Calculated properties

Crystal & Case & Theory & Remark & Result \\
\hline
amorphous SiOCN containing 11 atomic percent hydrogen (modeled as Si$_{40}$O$_{40}$N$_{18}$C$_{10}$H$_{14}$) & reaction Si-O + H2 → Si-H + H-O of one molecule with one Si-O bond, initial state with the molecule beside one typical 1.63 Å bond, which joins the target Si (neighbors: 3 O, 1 C) to the leaving O (neighbors: 2 Si, bond angle 160°) & r2SCAN+rVV10 & the glass is a bond-switching model & distance from the attacked Si to the leaving O 1.63 Å; distance from the attacked Si to the molecule's attacking H 2.97 Å; distance from the molecule's attacking H to the transferred H 0.74 Å; distance from the leaving O to the transferred H 2.63 Å \\
borophosphosilicate glass with three B and two P to 14 Si (modelled as Si28B6P4O75) & reaction Si-O + H2O → Si-OH + H-O of one molecule with one Si-O bond, at one 1.65 Å bond picked for a low product, with the attacked Si bonded to 4 O, and the leaving O to 1 P and 1 Si at an angle of 137° to the bond, with the molecule beside it, before it reacts & r2SCAN+rVV10 & the glass is a bond-switching model & distance from the attacked Si to the leaving O 1.65 Å; distance from the attacked Si to the molecule's O 4.52 Å; distance from the molecule's O to the transferred H 0.97 Å; distance from the leaving O to the transferred H 3.21 Å \\